Computed values

1. SiC (R-3m), +0.8% uniaxial strain along [11-20]: GFN1-xTB (tight binding) energy relative to the unstrained cell 0.749 meV/atom, uniaxial stress, positive in tension 2.580 GPa
2. InGaAl₂P₄ (R3m), [0001] axis strained uniaxially by -0.75%: PET-OMat-S+D3(BJ) (machine-learned potential) energy relative to the unstrained cell 0.579 meV/atom, uniaxial stress, positive in tension -1.101 GPa
3. YAlO₃ (R32), -1% equibiaxial strain in (0001): MACE-MPA-0 (machine-learned potential) energy relative to the unstrained cell 2.489 meV/atom, mean in-plane stress, positive in tension -3.439 GPa
4. VReIrPt (Pmm2), -3% equibiaxial strain in (001): PET-MAD-S 1.6 (machine-learned potential) energy relative to the unstrained cell 47.28 meV/atom, mean in-plane stress, positive in tension -19.63 GPa
5. Ba₂ZrSnO₆ (P4/mmm), under biaxial strain of +2.4% in the (001) plane, other dimensions fixed: DFT-PBEsol energy relative to the unstrained cell 17.42 meV/atom, mean in-plane stress, positive in tension 7.983 GPa
6. wurtzite CdSe (P63mc), -1.6% biaxial strain in the (11-20) plane: DFT-PBEsol energy relative to the unstrained cell 3.272 meV/atom, mean in-plane stress, positive in tension -1.033 GPa
7. In2TeSe (Cm), +1.12% shear strain between [001] and [010]: SevenNet-l3i5+D3(BJ) (machine-learned potential) energy relative to the unstrained cell 0.174 meV/atom, shear stress 0.154 GPa
8. NaCl-type LiH, [111] axis strained uniaxially by -0.8%: PET-OMAD-S (machine-learned potential) energy relative to the unstrained cell 0.135 meV/atom, uniaxial stress, positive in tension -0.675 GPa
9. TaMo5 (Cmmm), +2% biaxial strain in the (001) plane: MACE-MPA-0 (machine-learned potential) energy relative to the unstrained cell 22.27 meV/atom, mean in-plane stress, positive in tension 10.64 GPa
10. Si₂N₂O (Cmc2₁), -2% equibiaxial strain in (001): MACE-MPA-0 (machine-learned potential) energy relative to the unstrained cell 9.165 meV/atom, mean in-plane stress, positive in tension -5.719 GPa
11. PtS2, sheet, +1.2% biaxial strain in its plane: DFT-PBE energy relative to the unstrained cell 3.458 meV/atom, mean in-plane stress, positive in tension 1.283 N/m
12. MgZn₂O₃ (P3m1), under biaxial strain of +3% in the (0001) plane, other dimensions fixed: PET-OMAD-S (machine-learned potential) energy relative to the unstrained cell 19.52 meV/atom, mean in-plane stress, positive in tension 8.262 GPa
13. HfTaSi (Amm2), uniaxially strained by +3% along [010], zero transverse strain: CHGNet 0.3.0 (machine-learned potential) energy relative to the unstrained cell 11.40 meV/atom, uniaxial stress, positive in tension 6.792 GPa
14. NbO₂, nanosheet, +1% equibiaxial in-plane strain: PET-OMAD-S (machine-learned potential) energy relative to the unstrained cell 3.969 meV/atom, mean in-plane stress, positive in tension 2.515 N/m
15. GeSi2O6 (C2), +2.4% biaxial strain in the (010) plane: PET-OMAD-S (machine-learned potential) energy relative to the unstrained cell 4.567 meV/atom, mean in-plane stress, positive in tension 2.226 GPa
16. W₄SSe₇ (P3m1), -2.4% equibiaxial strain in (0001): PBE+D3(BJ) energy relative to the unstrained cell 18.14 meV/atom, mean in-plane stress, positive in tension -6.383 GPa
17. wurtzite MgTe, under biaxial strain of +2.4% in the (112̄0) plane, other dimensions fixed: r2SCAN+rVV10 energy relative to the unstrained cell 9.967 meV/atom, mean in-plane stress, positive in tension 1.931 GPa
18. BaSrZr₂O₆ (Pmm2), [001] axis strained uniaxially by -2.4%: MACE-MPA-0 (machine-learned potential) energy relative to the unstrained cell 6.422 meV/atom, uniaxial stress, positive in tension -5.680 GPa
19. HfTiO4 (Pmmm), +2.25% shear strain between [100] and [001]: PET-OMat-S (machine-learned potential) energy relative to the unstrained cell 1.856 meV/atom, shear stress 2.265 GPa
20. Sc3RuC4 (Immm), -3% biaxial strain in the (001) plane, other dimensions held: DFT-PBEsol (remark: doubtful) energy relative to the unstrained cell 33.30 meV/atom
21. Ga3AlO6 (Cm), +2% uniaxial strain along [010]: DFT-PBEsol energy relative to the unstrained cell 3.307 meV/atom, uniaxial stress, positive in tension 5.365 GPa
22. TaNbP₄ (Cm), [100] axis strained uniaxially by -0.75%: PET-OMat-S (machine-learned potential) energy relative to the unstrained cell 0.682 meV/atom, uniaxial stress, positive in tension -1.791 GPa
23. Ba₃SnS₅ (I4/mcm), +3% equibiaxial strain in (001): PET-OMAD-S+D3(BJ) (machine-learned potential) energy relative to the unstrained cell 7.543 meV/atom, mean in-plane stress, positive in tension 1.464 GPa
24. ZrTiO₄ (C2/m), +1.5% equibiaxial strain in (010): PET-OMat-S (machine-learned potential) energy relative to the unstrained cell 5.404 meV/atom, mean in-plane stress, positive in tension 4.117 GPa
25. ScNb₃ (P2/m), [100] axis strained uniaxially by -3%: DFT-PBEsol (remark: doubtful) energy relative to the unstrained cell 3.643 meV/atom
26. TaVMoO8 (Cm), -4.5% biaxial strain in the (100) plane: PET-OMat-S (machine-learned potential) energy relative to the unstrained cell 44.63 meV/atom, mean in-plane stress, positive in tension -12.49 GPa
27. Mo₃SnS₈ (P6̄m2), +0.5% equibiaxial strain in (0001): r2SCAN+D3(BJ) energy relative to the unstrained cell 0.695 meV/atom, mean in-plane stress, positive in tension 1.333 GPa
28. Fe (Fm3̄m), under biaxial strain of +4.5% in the (110) plane, other dimensions fixed: DFT-PBE (remark: doubtful) energy relative to the unstrained cell 14.93 meV/atom, mean in-plane stress, positive in tension -7.927 GPa
29. MgZn₄O₅ (R3m), +1% equibiaxial strain in (0001): rigid-ion Morse (force field) energy relative to the unstrained cell 1.795 meV/atom, mean in-plane stress, positive in tension 2.425 GPa
30. MgCdW₂O₆ (Pmn2₁), -1.2% equibiaxial strain in (010): DFT-PBEsol energy relative to the unstrained cell 2.877 meV/atom, mean in-plane stress, positive in tension -3.340 GPa
31. InCu3O2 (R-3m), +1.2% biaxial strain in the (0001) plane: CHGNet 0.3.0 (machine-learned potential) energy relative to the unstrained cell 0.808 meV/atom, mean in-plane stress, positive in tension 0.733 GPa
32. ZrMoS4 (P-6m2), -0.8% uniaxial strain along [0001]: GFN1-xTB (tight binding) (remark: doubtful: it relaxed to a cell whose proportions differ from the given one's by over 8%) energy relative to the unstrained cell 0.331 meV/atom, uniaxial stress, positive in tension -0.618 GPa